Mg5Pb [R32] by PBE → volume per atom 24 Å3/atom
ZnMgSSe [P3m1] by PBE+D3(BJ) (remark: without LO-TO splitting) → maximum zone-center phonon frequency (no LO-TO splitting) 365 cm^-1
intermetallic CoFe [P-6m2], sheared by +6.75% between the [0001] and [11-20] axes by r2SCAN (remark: not the ground state) → DOS within ~0.2 eV of E<sub>F</sub> 1.126 states/eV per atom, electron spin polarization in an energy window around E<sub>F</sub> -77.27 %, maximum local spin moment 2.796 μ_B [measured: unstrained CoFe (Pm-3m): ordered moment 2.8 μB (for Fe, ordered alloy, approximate, neutron diffraction and magnetization)]
Zn<sub>5</sub>S<sub>2</sub>Se<sub>2</sub>Te [I-4m2], ε_[001] = +2%, uniaxial by LDA → E<sub>strained</sub> − E<sub>unstrained</sub> 1.451 meV atom⁻¹, uniaxial normal stress (compression negative) 1.107 GPa
lead titanium hafnium oxide (Pb<sub>2</sub>TiHfO<sub>6</sub>) [P4/mmm] by LDA (remark: doubtful) → electron effective mass m* 0.69 m0
Ga<sub>2</sub>NSb [P-4m2] by optB88-vdW → lowest zone-centre optic mode frequency (negative when imaginary) 67.65 cm^-1
cadmium sulfide [P6<sub>3</sub>mc], under 1.5 GPa pressure by PBE → a 4.155 Å, c-axis length 33.90 Å, mass density 4.732 g/cc, average nearest-neighbor distance ⟨d<sub>NN</sub>⟩ 2.544 Å, shortest S–neighbor distance in the first coordination shell 2.543 Å, largest S–ligand distance in the first coordination shell 2.545 Å [measured: CdS (hexagonal, P63mc) at ambient pressure: density 4.8 g/cm³]
rhombohedral lithium niobate [R3c], +3% biaxial (0001) strain at constant perpendicular cell length by HSE06@PBE → theoretical band gap E<sub>g</sub> 5.3 eV [measured: unstrained LiNbO3 (ferroelectric, R3c): optical gap 3.78 eV (direct, optical absorption)]
intermetallic PdNiAu<sub>2</sub>Sn<sub>4</sub> [P-3m1] by PBE → DOS within ~0.2 eV of E<sub>F</sub> 0.409 states/eV per atom
Pt2NiCuAl5 [P3m1], +1.5% uniaxial strain along [0001], other dimensions held by PBEsol → average nearest-neighbor distance ⟨d<sub>NN</sub>⟩ 2.477 Å, shortest Ni–neighbor distance in the first coordination shell 2.406 Å, largest Ni–ligand distance in the first coordination shell 2.978 Å
Ga2NP [P-6m2] by LDA (remark: doubtful: it relaxed to a cell whose proportions differ from the given one's by over 8%) → E<sub>form</sub> 0.4 eV per atom
SnSiN<sub>2</sub>O [Cc] by PBEsol → electron effective mass m* 0.40 m0
magnesium cadmium zinc oxide (Mg<sub>2</sub>CdZnO<sub>4</sub>) [Pm], (001) in-plane biaxial strain of +0.8% by HSE06@PBE → theoretical lowest direct bandgap 2.664 eV
alpha-gallium oxide, ε_[0001] = -1%, uniaxial by PBEsol → a 5.018 Å, c-axis length 13.32 Å, mass density 6.428 g/cc, average nearest-neighbor distance ⟨d<sub>NN</sub>⟩ 1.930 Å, shortest Ga–neighbor distance in the first coordination shell 1.930 Å, largest Ga–ligand distance in the first coordination shell 2.078 Å [measured: unstrained Ga2O3 (α (corundum type), R-3c): a = 4.979, c = 13.429 Å (297 K, X-ray diffraction), density 6.4762 g/cm³ (297 K, X-ray density)]
Ge2Ga2Se5 [P-3m1] by rev-vdW-DF2 → volume per atom 22 Å3/atom
Cd<sub>3</sub>F<sub>2</sub>Br<sub>4</sub> [I4/mmm] by LDA (remark: doubtful) → hole eff. mass (directional harmonic avg.) 1.344 m0